Calculated properties

Within HSE06+D3(BJ), HgNO$_2$ (space group #14) (under an applied pressure of 3 GPa) is found to have a calculated energy band gap of 3.07 eV.
Within HSE06+D3(BJ), La$_3$N$_2$ (space group #166) is found to have a bulk modulus K of 65 GPa.